Computed values

Crystal, Space group, Theory, Remark, Enthalpy of formation [eV/atom], experiment
Al2ScN3, P3m1, PBEsol, -, -1.48, -
L21 CuNi2Sb, -, AM05, -, -0.16, -
In2NiSn, Fm-3m, PBE, -, 0.29, -
rock-salt boron nitride, -, PET-OMAD-S (machine-learned potential), doubtful: it includes the strain energy of another functional's geometry, 0.30, "BN (hexagonal, P63/mmc): formation enthalpy = -1.31 eV/atom (298 K, fluorine combustion calorimetry)"